- TaSi2CGe2 in P3m1, biaxial ε∥ = -3%, (0001) plane: PBE cell volume per atom 17.2 Å³/atom
- Ti5CN4 in I4/m: GFN1-xTB (tight binding) cell volume per atom 9.3 Å³/atom
- 2H-SnS2 in P-3m1: PET-MAD-S 1.6+D3(BJ) (machine-learned potential) cell volume per atom 22.9 Å³/atom
- CrNbO4 in Cmmm, uniaxial strain ∥ [010]: +0.75%: PBE cell volume per atom 11.1 Å³/atom
- In3GaAl2N6 in Cm, biaxial ε∥ = +2%, (100) plane: PBE cell volume per atom 13.7 Å³/atom
- FeB-type TiSi, uniaxial strain ∥ [001]: +3%: r2SCAN cell volume per atom 15.0 Å³/atom
- MgCo3Ni3Sn6 in Cmm2, biaxial ε∥ = -1.6%, (001) plane: PBEsol cell volume per atom 15.4 Å³/atom
- ordered Hf0.25Ti0.75Si in Pm, uniaxial strain ∥ [010]: +1%: revPBE cell volume per atom 15.9 Å³/atom